First-principles data

amorphous In-Zn oxide (In:Zn = 1:5), O atom (bonded to 1 In and 3 Zn; 3.57 Å from the defect) at an O vacancy (charge 0; the missing O was bonded to 4 Zn; nearest metals Zn at 1.4 Å, Zn at 1.7 Å, Zn at 2.1 Å, Zn at 2.5 Å and Zn at 3.6 Å) by HSE06 on r²SCAN geometries (remark: such values missed their lab check; a learned potential made the glass) => ¹⁷O quadrupolar coupling constant C_Q 2.84 MHz
amorphous indium gallium zinc oxide with an atomic ratio of In:Ga:Zn = 2:1:1, O atom (bonded to 2 In and 1 Ga; 3.61 Å from the defect) at interstitial H (charge +1; as a hydroxyl; nearest metals In at 2.6 Å, In at 2.8 Å, Ga at 2.8 Å, In at 2.9 Å and Ga at 3.1 Å) by DFT-r2SCAN (remark: such values missed their lab check; a learned potential made the glass) => ¹⁷O quadrupolar coupling constant C_Q 4.52 MHz, EFG asymmetry parameter η 0.37
amorphous indium gallium zinc oxide with an atomic ratio of In:Ga:Zn = 3:1:1, O atom (bonded to 3 In; 2.44 Å from the defect) at an O vacancy (charge 0; the missing O was bonded to 3 In; nearest metals In at 1.7 Å, In at 2.0 Å, In at 2.6 Å, Zn at 3.3 Å and In at 3.6 Å) by HSE06 on r²SCAN geometries (remark: such values missed their lab check; a learned potential made the glass) => ¹⁷O quadrupolar coupling constant C_Q 5.36 MHz
amorphous InGaZnO4, O atom (bonded to 2 In, 1 Ga and 1 Zn; to 1 In and 2 Ga without the defect; 2.39 Å from the defect) at an O vacancy holding one H (charge -1; as H on metal; the missing O was bonded to 1 In and 2 Ga; nearest metals Ga at 1.5 Å, Zn at 1.6 Å, Zn at 2.3 Å, Ga at 2.5 Å and Ga at 3.0 Å) by LAK on r²SCAN geometries (remark: such values missed their lab check; a learned potential made the glass; metals trap two of the electrons, and in HSE06 such forms are almost never as stable as charge +1) => ¹⁷O quadrupolar coupling constant C_Q -3.41 MHz
amorphous In-Ga-Zn oxide (In:Ga:Zn = 1:3:2), O atom (bonded to 1 Ga and 2 Zn; 3.56 Å from the defect) at an O vacancy holding one H (charge -1; as H on metal; the missing O was bonded to 1 In and 2 Ga; nearest metals Ga at 1.5 Å, Ga at 1.7 Å, In at 2.7 Å, Zn at 3.1 Å and In at 3.5 Å) by LAK on r²SCAN geometries (remark: such values missed their lab check; a learned potential made the glass; metals trap two of the electrons, and in HSE06 such forms are almost never as stable as charge +1) => ¹⁷O quadrupolar coupling constant C_Q 4.18 MHz
amorphous In-Ga-Zn oxide (In:Ga:Zn = 1:1:2), O atom (bonded to 2 In and 1 Zn at 1.95 to 2.18 Å), defect-free, quenched sample 5 by r²SCAN with semicore states (remark: such values missed their lab check; a learned potential made the glass) => ¹⁷O quadrupolar coupling constant C_Q 4.79 MHz
amorphous In-Ga-Zn oxide (In:Ga:Zn = 5:1:3), O atom (bonded to 3 In and 1 Zn; 3.24 Å from the defect) at an O vacancy holding one H (charge +1; as H on metal; the missing O was bonded to 3 In and 1 Zn; nearest metals Zn at 1.6 Å, In at 2.1 Å, In at 2.6 Å, Zn at 3.0 Å and In at 3.0 Å) by LAK on r²SCAN geometries (remark: such values missed their lab check; a learned potential made the glass) => ¹⁷O quadrupolar coupling constant C_Q -2.42 MHz
amorphous In-Ga-Zn oxide (In:Ga:Zn = 1:1:4), O atom (neighbours Ga at 1.87 Å (which has 4 O), Zn at 2.02 Å (4 O), Zn at 2.08 Å (4 O), Zn at 2.31 Å (4 O); 2.75 Å from the defect) at an O vacancy holding one H (charge +1; as H on metal; the missing O was bonded to 2 Ga and 1 Zn; nearest metals Zn at 1.9 Å, Ga at 1.9 Å, Ga at 1.9 Å, Ga at 3.2 Å and Ga at 3.4 Å) by DFT-r2SCAN (remark: such values missed their lab check; a learned potential made the glass) => ¹⁷O quadrupolar coupling constant C_Q -3.52 MHz, EFG asymmetry parameter η 0.62